{"formula": "cubic rhodium (Rh)", "sg": "Fm-3m", "case": "suspended (100)-oriented film, 1.71 nm in thickness,, 9 atomic layers, 300 K, current along [001]", "xc": "PBEsol on rescaled r2SCAN geometries", "remark": "not checked against measurements", "ballistic conductance per width G/W at -0.2 eV relative to the Fermi level [G₀/nm]": 41.7, "ballistic conductance per width G/W at -0.1 eV relative to the Fermi level [G₀/nm]": 40.0, "ballistic conductance per width G/W at +0.1 eV relative to the Fermi level [G₀/nm]": 43.7, "ballistic conductance per width G/W at +0.2 eV relative to the Fermi level [G₀/nm]": 42.8}
{"formula": "cubic iridium (Ir)", "sg": "Fm-3m", "case": "suspended (110)-oriented film, 0.27 nm in thickness,, 2 atomic layers, 300 K, current along [001]", "xc": "PBEsol on rescaled r2SCAN geometries", "remark": "not checked against measurements", "ballistic electrical conductance per unit transverse length [G₀/nm]": 4.70, "specific ballistic conductance Gb/A [×10¹⁵ S/m²]": 1.34, "ballistic conductance per area normalized to the bulk value": 0.653, "CRTA conductivity divided by the bulk value at identical τ": 0.317}